Simulation summary

Ni7Mn [Fm-3m] | SevenNet-0 (machine-learned potential) | V/N 11.0 Å³ per atom
ZnCP2 [C2/m] | r²SCAN+rVV10 | V/N 18.0 Å³ per atom
AgPd8 [I4/mmm] | BEEF-vdW | V/N 16.0 Å³ per atom
In4SnS3 [I4/mmm] | N12 | V/N 23.1 Å³ per atom